Simulation summary

SrZnS2O8 (space group P-3, trigonal) by MACE-MPA-0 (machine-learned potential) -> volume per atom 13 Å³ per atom
Sc4PtNi2Ga (space group R-3m, rhombohedral) by r²SCAN -> second-order elastic constant C33 187.2 GPa, second-order elastic constant C44 41.95 GPa, ν_VRH 0.323, polycrystalline P-wave velocity 5.083 km/s, vt (polycrystal) 2.602 km/s, elastic-constant Debye temperature TD 337.7 K
Pb3S2Te (space group P-3m1, trigonal), P-3m1 atomic arrangement with 17% mixed pairs by PBEsol -> volume per atom 28 Å³ per atom
Au7Cu (space group I4/mmm, tetragonal) by LDA (VWN) (remark: doubtful) -> density of states within about 0.2 eV of the Fermi energy 0.262 states/eV per atom